Computed values

Calculations on an O vacancy with added F near the SiO2/Si(001) interface (model 3) (distance from interface 1 into the amorphous SiO2: 1.8 Å) with hybrid DFT (HSE06) (remark: one site in one model; its depth differs with its charge; not checked against measurements) yield an EB for F relative to F_i 5.2 Å into a-SiO2 (EF at Si CBM, EB > 0 bound) of 0.70 eV.